At the r²SCAN level, near-interfacial V_In defect containing 3 added H atoms, a-Al$_{2}$O$_{3}$ on a-In$_{3}$GaZn$_{2}$O$_{8}$ (2.3 Å into the amorphous In3GaZn2O8 from interface 1) (remark: one site in one model; shallow levels aren't counted) shows a stable charge with the Fermi level at the VBM of amorphous In3GaZn2O8 of 2 e and a stable charge with the Fermi level at the CBM of amorphous In3GaZn2O8 of 0.00 e.
At the HISS level, magnesium on the indium site near the interface of a-HfO$_{2}$ on a-In$_{3}$GaZn$_{2}$O$_{8}$ (3.2 Å into the amorphous In3GaZn2O8 from interface 1) (remark: one site in one model; shallow levels aren't counted) shows a stable charge with the Fermi level at the VBM of amorphous In3GaZn2O8 of 1 e and a stable charge with the Fermi level at the CBM of amorphous In3GaZn2O8 of -1 e.